First-principles data

Formula  Symmetry  Case  Functional  Strain energy [meV/atom]  Average in-plane normal stress (+ tensile, − compressive) [GPa]
AlGa5P6  P3m1, #156  -0.5% (0001) biaxial strain  PBE  0.615  -0.952
In2N5Sc2Y  Imm2, #44  -0.8% (001) biaxial strain  PET-MAD-S 1.6 (machine-learned potential)  1.933  -3.173
ordered NiGe0.5Si0.5  Pmc2_1, #26  -3% (001) biaxial strain  SevenNet-l3i5 (machine-learned potential)  9.355  -3.954
ordered Sn0.25Si0.75O2  Pmmm, #47  biaxially strained by +2% in the (001) plane, cell otherwise fixed  CHGNet 0.3.0 (machine-learned potential)  16.06  13.61